Simulation summary

r²SCAN+rVV10 gives Er-doped tetragonal (P42/nmc) HfO₂ with Er on 6.25% of cation sites and compensating vacancies on 1.56% of O sites (in-plane cell vectors of the polar phase's (001) plane scaled by -2% biaxial strain, own orientation of lowest energy, one special quasi-random Hf₃₀Er₂O₆₃ cell) an effective coordination number of Er of 7.8, a mean bond length of Er of 2.293 Å, an effective coordination number of Hf of 6.8, a mean bond length of Hf of 2.132 Å, an effective coordination number of O of 3.5 and a mean bond length of O of 2.141 Å. r²SCAN+rVV10 gives polar orthorhombic (Pca21) Hf0.5Zr0.5O2 with Er on 6.25% of the cation sites and compensating vacancies on 1.56% of the O sites (stress-free, one quasi-random Hf15Zr15Er2O63 cell) an effective coordination number of Er of 6.4, a mean bond length of Er of 2.248 Å, an effective coordination number of Hf of 6.7, a mean bond length of Hf of 2.131 Å, an effective coordination number of Zr of 6.6 and a mean bond length of Zr of 2.142 Å.